When F interstitial at the 90° Shockley partial dislocation in Ge (germanium) (space group Fd-3m, No. 227) (Burgers vector 1/6⟨112⟩, line along ⟨110⟩, glide plane (111), core structure: glide set, with the double-period reconstruction, one defect per 16.1 Å of line) is calculated with r2SCAN meta-GGA, the distance between fluorine and its closest atom in the bulk, charge -1 is 2.42 angstrom and the Löwdin atomic charge on F in the bulk (q = -1) is -0.58 e.
When F on an interstitial site at the 90° Lomer dislocation in Si (silicon) (space group Fd-3m, No. 227) (Burgers vector 1/2⟨110⟩, line along ⟨110⟩, glide plane (001), core structure: 5/7 ring, one defect per 15.4 Å of line) is calculated with r2SCAN meta-GGA (remark: the crystal between the cell's cores is strongly sheared), the distance between fluorine and its closest atom in the bulk, charge +1 is 1.75 angstrom and the Löwdin atomic charge on F in the bulk (q = +1) is -0.41 e.
We ran DFT (PBEsol) on interstitial F at the 1/2⟨110⟩ edge dislocation in Rh (space group Fm-3m) (Burgers vector 1/2⟨110⟩, line along ⟨112⟩, glide plane (111), one defect per 9.3 Å of line) and found that its shortest bond length of F at the dislocation core is 2.01 angstrom, its Löwdin charge on F at the dislocation core is -0.46 e, its separation between the most favourable binding site and the centre of the dislocation core is 3.4 angstrom and its excess Voronoi volume of its most stable site in the clean dislocation core is 4.8 %.
When C-site F at the C-core 30° partial (Shockley type, basal plane) in SiC (silicon carbide) (space group P6_3mc, No. 186) (4H polytype, Burgers vector 1/3⟨1-100⟩, line along ⟨11-20⟩, glide plane (0001), core structure: glide set, with its core atoms paired along the line, one defect per 12.3 Å of line) is calculated with r2SCAN meta-GGA, the shortest bond length of F at the dislocation core in the +1 charge state is 1.82 angstrom, the net atomic charge of F at the dislocation core from Löwdin population analysis, charge state +1 is -0.41 e, the separation between the most favourable binding site and the centre of the dislocation core in charge state +1 is 0.5 angstrom and the excess Voronoi volume of its most stable site in the clean dislocation core, for charge state +1 is -3.6 %.
When 1/2⟨111⟩ edge dislocation with an F interstitial in Nb (niobium metal) (space group Im-3m, No. 229) (Burgers vector b = 1/2⟨111⟩, ξ = ⟨112⟩, glide on (110), linear defect density of 1 per 8.0 Å) is calculated with DFT (PBEsol), the nearest-neighbor distance of F in the bulk is 2.07 angstrom and the net charge on the fluorine atom from Löwdin population analysis, in the bulk is -0.32 e.
We ran DFT (PBEsol) on F interstitial at the 60° 1/2⟨110⟩ dislocation in Al (aluminum) (space group Fm-3m, No. 225) (Burgers vector b = 1/2⟨110⟩, ξ = ⟨110⟩, glide on (111), linear defect density of 1 per 8.5 Å) and found that its shortest bond length of F at the dislocation core is 1.86 angstrom, its Löwdin charge on F at the dislocation core is -0.42 e, its separation between the most favourable binding site and the centre of the dislocation core is 1.8 angstrom and its excess Voronoi volume of its most stable site in the clean dislocation core is 4.0 %.